Calculations on YRu₃Si₂ in P6/mmm ((112̄0) in-plane biaxial strain of -0.5%) with MACE-MPA-0 (machine-learned potential) yield a strain-induced change in total energy of 0.669 meV per atom and a mean in-plane normal stress in the tension-positive convention of -1.322 GPa.
Calculations on InSb-I ((001) in-plane biaxial strain of +3%) with GGA-PBEsol yield a strain-induced change in total energy of 9.566 meV per atom and a mean in-plane normal stress in the tension-positive convention of 1.608 GPa.
Calculations on ZrCl4 in P2/c (-2% uniaxial strain along [100]) with optB88-vdW yield a strain-induced change in total energy of 0.796 meV per atom and a longitudinal stress in uniaxial tension (+) or compression (−) of -0.474 GPa.
With GGA-PBEsol, we obtain for Ag₅CuSn₂ in Pmm2 (uniaxially strained by -4.5% along [100]) (remark: doubtful) a strain-induced change in total energy of 9.449 meV per atom.
Calculations on W₅Mo₂ in Fmmm ((100) in-plane biaxial strain of +2.25%) with EAM (force field) yield a strain-induced change in total energy of 26.52 meV per atom and a mean in-plane normal stress in the tension-positive convention of 11.59 GPa.
With MACE-MPA-0 (machine-learned potential), we obtain for ordered MnTe₀.₅Se₀.₅ in R3̄m (strained +4.5% in shear between [112̄0] and [0001]) a strain-induced change in total energy of 4.391 meV per atom and a shear component of the stress tensor of 1.420 GPa.
With PET-OMat-S (machine-learned potential), we obtain for PbFe2SnO6 in R3 (+4.5% shear strain between [1-100] and [11-20]) a strain-induced change in total energy of 4.920 meV per atom and a shear component of the stress tensor of 2.774 GPa.
Calculations on a sheet of Bi4SeTe5 (+2% uniaxial strain along a shortest lattice vector, other dimensions held) with GGA-PBE yield a strain-induced change in total energy of 1.954 meV per atom and an in-plane uniaxial stress (+ tensile, − compressive) of 1.052 N/m.
With rev-vdW-DF2, we obtain for ZrO₂ in P4₂/nmc ((001) in-plane biaxial strain of -1%) (remark: doubtful: the cell isn't fully relaxed) a strain-induced change in total energy of 4.123 meV per atom and a mean in-plane normal stress in the tension-positive convention of -5.739 GPa.
Calculations on ordered Ge₀.₇Si₀.₃ in R3m (uniaxially strained by -3% along [112̄0]) with Tersoff (force field) yield a strain-induced change in total energy of 8.795 meV per atom and a longitudinal stress in uniaxial tension (+) or compression (−) of -4.229 GPa.
Calculations on SnSi3Ge4 in Pmm2 (-4.5% biaxial strain in the (001) plane, other dimensions held) with GGA-PBEsol yield a strain-induced change in total energy of 54.61 meV per atom and a mean in-plane normal stress in the tension-positive convention of -9.027 GPa.
With GGA-PBEsol, we obtain for ordered Sc₀.₆In₀.₄N in C2/m (+1% uniaxial deformation along [001], cell otherwise fixed) a strain-induced change in total energy of 1.218 meV per atom and a longitudinal stress in uniaxial tension (+) or compression (−) of 3.682 GPa.
Calculations on InGa₃As₃Sb in Cm (uniaxially strained by +3% along [001]) with GGA-PBEsol yield a strain-induced change in total energy of 6.090 meV per atom and a longitudinal stress in uniaxial tension (+) or compression (−) of 2.592 GPa.
Calculations on ordered Mg₀.₅Zn₀.₅O in P3m1 ((0001) in-plane biaxial strain of -0.75%) with WC yield a strain-induced change in total energy of 1.037 meV per atom and a mean in-plane normal stress in the tension-positive convention of -1.523 GPa.
Calculations on Ti in Fm3̄m (+3% biaxial (110) strain at constant perpendicular cell length) with GFN1-xTB (tight binding) yield a strain-induced change in total energy of 36.15 meV per atom and a mean in-plane normal stress in the tension-positive convention of 9.135 GPa.
Calculations on fresnoite (Ba₂TiSi₂O₈) ((001) in-plane biaxial strain of +3%) with rigid-ion Morse (force field) yield a strain-induced change in total energy of 17.95 meV per atom and a mean in-plane normal stress in the tension-positive convention of 6.289 GPa.